GFN1-xTB (tight binding) run on B5AlN4As2 in R3 finished: θ_D from elastic constants = 804.5 K
DFT (PBEsol) run on SnPt7Ni in Imm2 finished: mass per unit volume = 18.97 g/cm3, average nearest-neighbor distance = 2.712 Å, lattice parameter a = 3.914 Å, cell length b = 8.358 Å, length of lattice vector c = 8.260 Å, average distance from the Ni site to its 12 nearest neighbors = 2.738 Å
r2SCAN meta-GGA run on RhScGe in P-62m, +0.8% uniaxial strain along [11-20] finished: calculated band gap = 0.00 eV
r²SCAN+D3(BJ) run on C18H16N2O4 in P-1 finished: formation energy from the elements = -0.24 eV/atom
DFT (PBEsol) run on ReLaRb2N4 in I-4 finished: atomic volume = 21.1 Å³/atom
HISS run on VMnSe3 in P21/m finished: calculated band gap = 0.00 eV
DFT (PBEsol) run on Ga4SiC4 in P63mc, -0.75% biaxial strain in the (0001) plane (remark: doubtful: two programs disagree under PBEsol) finished: ΔE vs. the undeformed cell = 1.941 meV per atom
DFT-LDA run on Zn4Pd3CuBa2 in C222 finished: electronic DOS in a window of about ±0.2 eV centered on the Fermi energy = 0.469 states/eV per atom
MACE-MPA-0 (machine-learned potential) run on Fe10Mg2As3P in C2 (remark: doubtful: it relaxed to a cell whose proportions differ from the given one's by over 8%) finished: atomic volume = 13.3 Å³/atom
DFT (PBEsol) run on WMn4Al in F-43m finished: atomic volume = 11.8 Å³/atom
DFT-LDA run on Ge4SiC in P3m1, -3% biaxial strain in the (0001) plane finished: electronic DOS in a window of about ±0.2 eV centered on the Fermi energy = 0.197 states/eV per atom
HSE06 hybrid DFT run on SnZnNa2Se4 in I-42m, at 4 GPa finished: calculated smallest direct gap = 2.706 eV, harmonic mean of the directional hole effective masses = 0.549 m_0